aqueous cleavage of the Si-O bond of Si(OH)3-OB(OH)3⁻ (a cluster model of borosilicate glass) by HF with H3PO4, associative route in 1 M pre-associated etchant with 3 extra explicit solvent waters by B3LYP-D4/C-PCM (remark: this method missed its lab check) => ΔG at 25 °C from the lower to the upper of the two points defining the ωB97M-V barrier 66.9 kJ mol⁻¹
homogeneous gas reaction in which SiH(OCH3)3 and SiH4 swap ligands to yield SiH2(OCH3)2 and SiH3OCH3 by transition-state theory with Eckart tunneling on ωB97M-V//ωB97X-D3(BJ) (remark: not checked against measurements; part of the path wasn't followed, so the barrier may be higher) => base-10 logarithm of the limiting high-pressure rate constant k∞ in cm³ molecule⁻¹ s⁻¹ at 100 °C -29.7, base-10 logarithm of the limiting high-pressure rate constant k∞ in cm³ molecule⁻¹ s⁻¹ at 200 °C -26.4, base-10 logarithm of the limiting high-pressure rate constant k∞ in cm³ molecule⁻¹ s⁻¹ at 300 °C -24.2, base-10 logarithm of the limiting high-pressure rate constant k∞ in cm³ molecule⁻¹ s⁻¹ at 400 °C -22.6
thermal ALD of Pt on Pt(111) using Pt(CH3)2(COD) followed by N2H4, doses: 10 Pa for 2 s then 100 Pa for 10 s, with 5 s purges, cod: 1,5-cyclooctadiene by a mean-field microkinetic model on rev-vdW-DF2 (worse than guessing on published processes) (remark: this model missed its lab check; the precursor already loosens a ligand as it lands; the model has no sink for the precursor's carbon, so any that stays limits growth; no sign that the precursor is stable; rests on which adsorbates are assumed to crowd each other; the precursor may go on decomposing, so the real window may end far lower; the film may be impure) => upper temperature limit of the ALD window (scanned from 50 to 400 °C) 400 °C
α-cristobalite SiO2(101) slab with single (Q3) silanols at a coverage of 4.9 nm⁻², C atom (in C7H12NZr; bonded to 3 H and N; one of 2 alike) of the adsorbed product of the step O-Zr(C5H5)(NMe2)2* → O-ZrH(C5H5)(NMe2)* + MeN=CH2 (earlier: ZrCp(NMe2)3 binds at O-H and loses NMe2 as HNMe2), at a coverage of 0.61/nm² by PBEsol ΔSCF on r²SCAN+rVV10 geometries (remark: not checked against measurements; the product may have lower forms) => carbon 1s binding energy minus that of carbon bonded to 3 hydrogen atoms and one nitrogen atom in gaseous ZrCp(NMe2)3 0.11 eV
the aqueous oxidation of the Si-Si bond of SiHF-Si on an edge of a ten-atom cage cut from silicon and capped with H, as on a (100) face (a cluster model of silicon) by H2O2 with HCl, 3 further explicit waters, etchant at 1 mol/L, its parts already together, one-step oxidation by PBE0-D3(BJ)/SMD//B3LYP-D4 (remark: this method missed its lab check; the change with temperature is unreliable) => decadic logarithm of the Eyring–Polanyi rate per bond in s⁻¹ at 80 °C with the pre-formed etchant complex at 1 mol dm⁻³ -1.1
gaseous C2H5Br, name: bromoethane by binary-encounter-Bethe (BEB) theory on G0W0 levels//ωB97X-D3(BJ) (remark: not checked against measurements) => ionization rate constant Kiz for Maxwellian electrons at Te = 2 eV 2.7e-16 m³/s, ionization rate constant Kiz for Maxwellian electrons at Te = 3 eV 2.3e-15 m³/s, ionization rate constant Kiz for Maxwellian electrons at Te = 5 eV 1.5e-14 m³/s, ionization rate constant Kiz for Maxwellian electrons at Te = 10 eV 7.6e-14 m³/s
oxygen interstitial (O_i) in the vicinity of the SiO2–4H-SiC(11-20) interface, 7.4 Å into 4H-SiC from interface 2, configuration with 1 C + 1 Si neighbours in the 0 state and 4 Si neighbours in the -2 state by HISS (remark: one site in one model; the same calculation in HSE06 missed its lab check) => Hubbard U of the defect level, U_eff, with q = -1 as the middle charge state -2.09 eV
amorphous In-Ga-Zn-O (In:Ga:Zn = 5:1:3), O atom (neighbours Ga at 1.87 Å (which has 4 O), Zn at 1.96 Å (4 O), Zn at 2.04 Å (5 O), Zn at 2.08 Å (4 O)), no defects, quench #5, broadening = 1 eV, energy calibrated to expt. ZnO peak by r²SCAN with half a core hole (remark: not checked against measurements; a learned potential made the glass) => oxygen K-edge photoabsorption cross section at peak 1 of 2 1.56 Mb, σ_abs at O K-edge peak 2 of 2 0.52 Mb